First-principles data

Q: What does r²SCAN+U give for a random alloy of LaV0.5Rh0.5O3 (P21/c)?
A: The mean magnitude of ms(V) inside atomic spheres is 1.47 μ_B.